GFN1-xTB (tight binding) gives NbWS3Se (P3m1) (biaxially strained by -1.6% in the (0001) plane) a cell volume per atom of 16.6 Å³/atom.

GLLB-SC predicts that a two-dimensional (2D) nanosheet of ordered Zn0.5Cd0.5PS3 has an electron effective mass m* of 0.29 m_e.

Experiment gives unstrained GaP (F-43m) a Poisson's ratio of 0.31 (single crystal), a longitudinal speed of sound of 6.3 km/s, a transverse speed of sound of 3.75 km/s and a Debye temperature of 436 K (calorimetric, low-temperature limit). GFN1-xTB (tight binding) gives gallium monophosphide (P63mc) (using the InP cell parameters) an elastic stiffness coefficient c44 of 25.82 GPa, a Hill-averaged Poisson ratio of 0.133, a speed of sound (longitudinal, polycrystalline) of 4.637 km/s, a transverse wave speed c_T in a polycrystalline solid of 3.017 km/s and a Debye temperature from elastic wave velocities of 329.5 K.

PW91 gives ordered LiTa0.5Nb0.5O3 (C2) (uniaxially strained by +1% along [001]) an electron effective mass m* of 2.12 m_e.

SevenNet-0 (machine-learned potential) predicts that ordered InSe0.5S0.5 (Pmn21) has a formation energy from the elements of -0.49 eV/atom.

MACE-MPA-0+D3(BJ) (machine-learned potential) predicts that BiSb3SeTe5 (R3m) (under biaxial strain of +2% in the (0001) plane, other dimensions fixed) has an elastic strain energy of 6.956 meV/atom and an avg. in-plane stress (+ = tension) of 1.710 GPa.

LDA gives InGaScAlO6 (Cm) a calculated lowest direct bandgap of 2.462 eV.

Experiment gives Co (Fm-3m) a saturation moment per atom of 1.7 μB (fcc, bulk phase value). PBEsol predicts that fcc cobalt metal has a net magnetic moment μ of 1.61 μ_B/atom.

GLLB-SC predicts that Au6CdZrSe6 (R3) (under biaxial strain of +1.5% in the (0001) plane, other dimensions fixed) has a calculated lowest direct bandgap of 1.428 eV.

r²SCAN gives Pt5CoAl6 (Cmmm) (remark: doubtful: it relaxed to a cell whose proportions differ from the given one's by over 8%) a net magnetic moment μ of 0.15 μ_B/atom.

PBE predicts that Cd2SbI (P4/mmm) has a calculated bandgap of 0.00 eV.

PBE predicts that ordered Sn0.5Si0.5O2 (C2) (+3% [001] uniaxial strain, lateral dimensions fixed) has an electron effective mass m* of 0.68 m_e.